DFT results

Q: What does r2SCAN+rVV10 give for the CsCl-type ErMg (100)/monoclinic La$_{2}$Si$_{2}$O$_{7}$ (011) interface?
A: The shortest distance across is 2.19 Å and the interface dipole is 3.15 eV.

Task: estimate the r2SCAN+rVV10 result for Pm-3m MgAu(110) on P-4m2 AlInP2(112) [zincblende (110)].
Answer: shortest distance across 2.50 Å and interface dipole -0.46 eV